{"compound": "a Si dangling bond (backed by two Si and one O) near the interface of Al2O3 on Si(001)", "system": "0.6 Å into the Si from interface 2, the lower (001) face of Si against Al2O3, total charge 0, reaction: Si• + HF → Si-F + H", "method": "r2SCAN + harmonic transition-state theory", "remark": "one path at one site in one model; the released atom ends up bonded, not free; an end point may not be fully relaxed; more than one step, with one saddle converged; the path dips below its start; only H's modes are counted; no tunnelling; not checked against measurements", "kinetic isotope effect on the forward rate, hydrogen over deuterium (at 125 °C)": 6.4, "kinetic isotope effect on the forward rate, hydrogen over deuterium (at 400 °C)": 2.9}
{"compound": "VN (vanadium nitride)", "space_group": "P-6m2", "system": "Sn_N", "method": "DFT-r2SCAN", "Bader charge of Sn [e]": -0.16, "magnetic moment of Sn [μB]": 0, "relaxation volume [Å³]": 20.2, "shortest Sn-V distance [Å]": 2.30, "shortest Sn-N distance [Å]": 2.69}
{"compound": "protolytic elimination of CH3OH from Ta(CH3O)4(OH) + H2O to form Ta(CH3O)3(OH)2 in the gas phase", "method": "ωB97M-V//ωB97X-D3(BJ)", "remark": "this method missed its lab check on activation energies; the saddle lies below the separated products", "activation enthalpy at 298 K (from separated reactants, singlet path) [kJ/mol]": -18.0}
{"compound": "diamond cubic Si", "space_group": "Fd-3m", "system": "Bi on Si's site next to Se on Si's site, net spin 0 μB at charge +1 and 1 μB at charge 0", "method": "r2SCAN + one-dimensional multiphonon theory with HSE06 coupling", "remark": "it has rearranged away from the named sites; from an extrapolated curve; other routes probably dominate; such values missed their lab check badly, and real capture can be far faster", "direct multiphonon capture cross-section at 300 K (electron capture at charge +1) [cm²]": 3.1e-14}
{"compound": "a-InZnO (In:Zn = 2:1)", "system": "O atom (bonded to 4 In; 3.78 Å from the defect) (the higher in shift of 2 such) at interstitial H (charge -1; as a hydroxyl; nearest metals In at 2.4 Å, In at 2.7 Å, In at 2.7 Å, In at 2.8 Å and Zn at 2.8 Å)", "method": "DFT-r2SCAN", "remark": "not checked against measurements; a learned potential made the glass; the structure isn't a minimum in HSE06; it may ionize in a larger cell; metals trap two of the electrons, and in HSE06 such forms are almost never as stable as charge +1; without the cell's charged background, about 0.2 eV higher per unit of positive charge; with the core hole its sign may differ", "initial-state O 1s binding-energy shift (relative to its element's mean in the defect-free film) [eV]": 0.15, "initial-state O 1s binding-energy shift (relative to the same atom without the defect) [eV]": -0.11}
{"compound": "bare monoclinic-phase HfO2 (001) substrate", "system": "O atom (bonded to C and Si, and to Hf of the surface) of intact adsorbed Si(OEt)4, coverage 0.95 per nm²", "method": "HSE06 ΔSCF on r2SCAN+rVV10 geometries", "remark": "its lab check passed, but had no case like this; the surface is metastable, as it has a lower form; partly dissociated, with a bond stretched by over 18%; at best metastable, as a reacted form is lower", "core-level O 1s binding energy (from the vacuum level of the adsorbate-free surface, calibrated to one measured line) [eV]": 537.99, "core-level O 1s binding-energy shift (relative to the substrate's own line) [eV]": 1.95}
{"compound": "amorphous SiO2 slab with 2.1 –OSiMe3/nm² and 2.1 OH/nm² on its surface", "system": "C atom (in C7H6O; bonded to H and 2 C; one of 5 alike) of reacted benzaldehyde (turned into C8H9O (with CH3 from the slab, on Si)), coverage 0.69 per nm²", "method": "PBEsol ΔSCF on r2SCAN+rVV10 geometries", "remark": "its lab check passed, but had no case like this; one small patch, and a learned potential made the glass; the surface is metastable, as it has a lower form; other products may be lower", "core-level C 1s binding energy (from the vacuum level of the adsorbate-free surface, calibrated to one measured line) [eV]": 289.30}
{"compound": "bixbyite-phase In2O3(111) after hydroxylation, with 3.4 OH/nm² in bridging positions", "system": "O atom (in C9H21O3Ti; bonded to C and Ti) of the adsorbed product of the step O-H* + Ti(OiPr)4 → O-Ti(OiPr)3* + iPrOH, coverage 0.56 per nm²", "method": "PBEsol ΔSCF on r2SCAN+rVV10 geometries", "remark": "not checked against measurements; the product may have lower forms", "core-level O 1s binding-energy shift (relative to O bonded to C and Ti in gaseous Ti(OiPr)4) [eV]": -0.24}
{"compound": "Ru (ruthenium)", "space_group": "P6_3/mmc", "system": "B_i, 96-site supercell", "method": "DFT-r2SCAN", "Bader charge of B [e]": -0.05, "shortest B-Ru distance [Å]": 2.02, "coordination number of B": 6, "relaxation volume [Å³]": 8.7, "lowest principal value of the elastic dipole tensor [eV]": 17.8, "middle principal value of the elastic dipole tensor [eV]": 17.8}
{"compound": "O diffusion along the Σ9 (114)[1-10] symmetric tilt grain boundary in fcc Ir", "method": "DFT-PBEsol", "remark": "the same calculation in r2SCAN missed its lab check", "migration barrier of the interstitial O (along [1-10]) [eV]": 0.39, "migration barrier of the interstitial O (along [22-1]) [eV]": 2.59}
{"compound": "HCO adsorbed on the Si/Ti termination of Ti5Si3(0001)", "method": "r2SCAN+rVV10//rev-vdW-DF2", "remark": "the same calculation in rev-vdW-DF2 missed its lab check; run without spin, with rev-vdW-DF2's change with spin added; the program warned about an electronic state", "formation energy (against CH4(g), H2O(g) and H2(g)) [eV]": -0.57}
{"compound": "amorphous Si3N4 with 4.3 NH2 and 4.3 NH per nm²", "system": "band of the bend of NH bonded to Hf and Si (mixed with the Si-N stretch of NH bonded to Hf and Si; Hf-N stretch of NH bonded to Hf and Si; one mode per cell) at the reacting site after the step N-H* + HfCl4 → N-HfCl3* + HCl, 1.2 nm² cell", "method": "DFT-PBEsol", "remark": "such values missed their lab check in r2SCAN+rVV10; one small patch, and a learned potential made the glass; the product may have lower forms", "harmonic wavenumber [cm-1]": 910}